Crystal & Space group & Functional & Result \\
\hline
CuPr2S5Tm & No. 36 & r2SCAN & conduction-band density-of-states effective mass 2.5 m₀; N_c at room temperature 9.7e+19 per cm³; gap to the next-higher conduction band 0.21 eV; effective mass of holes 0.81 m₀; hole DOS effective mass 1.2 m₀; valence-band effective DOS at room temperature 3.2e+19 per cm³ \\
BrCl2HgRb & No. 63 & r2SCAN+rVV10 & conduction-band density-of-states effective mass 0.49 m₀; N_c at room temperature 8.5e+18 per cm³; gap to the next-higher conduction band 1.49 eV; effective mass of holes 1.3 m₀; hole DOS effective mass 1.8 m₀; valence-band effective DOS at room temperature 5.9e+19 per cm³ \\
SrCo2P2N & I4/mmm & r2SCAN & ρλ along the worst axis 24.4 ×10⁻¹⁶ Ω m²; current spin polarization 13 % \\
KIO2F2 & Pca21 & r2SCAN + SOC & spin splitting of the valence band 28 meV; magnitude of the conduction-band spin splitting 9 meV; coefficient α of the linear-in-k spin splitting in the conduction band 0.15 eV Å \\
Bi2Hg3S2Cl8 & C2/m & r2SCAN+rVV10 & conduction-band density-of-states effective mass 1.8 m₀; N_c at room temperature 6e+19 per cm³; gap to the next-higher conduction band 0.14 eV; effective mass of holes 2.3 m₀; hole DOS effective mass 6.0 m₀; valence-band effective DOS at room temperature 3.6e+20 per cm³ \\
LiNpO5Pb & No. 15 & HSE06 & calculated band-gap energy 2.89 eV \\
CCa2Mo2Si2 & No. 12 & r2SCAN & ρλ along the worst axis 37.9 ×10⁻¹⁶ Ω m² \\
AmRbS2 & No. 194 & r2SCAN+rVV10 & magnetic moment at the Am site 5.88 Bohr magnetons; magnetic moment at the S site -0.12 Bohr magnetons \\
Ba2Cu3O6Tm & No. 123 & r2SCAN+U & Ba 5p orbital occupancy per atom 5.9; DOS-weighted average of E − E_VBM over occupied Ba 5p states -11.44 eV; Tm 5d orbital occupancy per atom 1.2; DOS-weighted average of E − E_VBM over occupied Tm 5d states -3.79 eV; Cu 3d orbital occupancy per atom 9.4; DOS-weighted average of E − E_VBM over occupied Cu 3d states -3.47 eV \\
DyPtSi & No. 62 & r2SCAN & D(E_F) with spin-orbit interaction 0.42 per eV per atom \\
Fe5O24P6Sb & No. 1 & r2SCAN+U & bulk modulus B_0 141 GPa \\
C17H14CuN3S & P-1 & HSE06 & calculated minimum direct energy gap 2.15 eV; calculated band gap with SOC 2.15 eV \\
NiRuIn2 & P4/mmm & r2SCAN & plasma frequency ω_p 4.55 eV; root mean square (RMS) electron velocity on the Fermi surface 5.34 ×10⁵ m/s; ρλ 14.7 ×10⁻¹⁶ Ω m²; lowest plasma frequency ω_p 4.07 eV; largest principal value of ω_p 4.78 eV; best-axis ρλ 13.5 ×10⁻¹⁶ Ω m² \\
BaAg2SnTe3S & P1 & r2SCAN+rVV10 & elastic constant C45 2.3 GPa; elastic constant C46 3.4 GPa; elastic constant C56 -2.3 GPa \\
Cs2MgS4Zn2 & No. 12 & r2SCAN+rVV10 & energy separation between the two highest valence bands 0.00 eV \\
AgFr3K2Sb2 & No. 166 & r2SCAN+rVV10 shifted to the HSE06 gap & n_∞ 2.68; high-frequency dielectric constant 7.17; refractive index at a wavelength of 589 nm 3.77; optical anisotropy Δn in the long-wavelength limit 0.279; birefringence (λ = 589 nm) 0.609; E_onset (direct absorption, α = 1/μm) 1.76 eV \\